Computed values

formula, symmetry, system, theory, remark, result
simple cubic Bi, -, -, r2SCAN+D3(BJ), -, electronic density of states near the Fermi level (within about 0.2 eV) 0.523 states/eV per atom; avg. Fermi velocity vF 17.82 10⁵ m/s
Ag₃CuCo₂Sn₂ intermetallic, No. 6, on the lattice of Ag3CuPd2Sn2, DFT-LDA, -, electronic density of states near the Fermi level (within about 0.2 eV) 0.786 states/eV per atom; spin polarization ratio near the Fermi energy -29.02 %; maximum site-projected spin moment 0.802 μB
ZnGeN₂, No. 187, -, PBE+D3(BJ), -, electronic density of states near the Fermi level (within about 0.2 eV) 0.370 states/eV per atom; avg. Fermi velocity vF 3.298 10⁵ m/s
TiGeSi, No. 15, "+1.5% uniaxial strain along [100], other dimensions held", r²SCAN, -, electronic density of states near the Fermi level (within about 0.2 eV) 0.338 states/eV per atom
CuGaSe2, Pmn21, +2% biaxial strain in the (100) plane, GGA-PBEsol, -, electronic density of states near the Fermi level (within about 0.2 eV) 0.060 states/eV per atom; energy relative to the unstrained structure 5.583 meV atom⁻¹; mean in-plane stress (negative in compression) 1.924 GPa
orthorhombic NiGe, No. 62, -1.2% biaxial strain in the (001) plane, GGA-PBEsol, -, electronic density of states near the Fermi level (within about 0.2 eV) 0.322 states/eV per atom; energy relative to the unstrained structure 2.528 meV atom⁻¹; mean in-plane stress (negative in compression) -2.598 GPa
TaVSe5, I4mm, -, DFT-LDA, -, electronic density of states near the Fermi level (within about 0.2 eV) 0.672 states/eV per atom
Ga3PAsBi, Imm2, on the lattice of In3PAsBi, DFT-LDA, doubtful, electronic density of states near the Fermi level (within about 0.2 eV) 0.097 states/eV per atom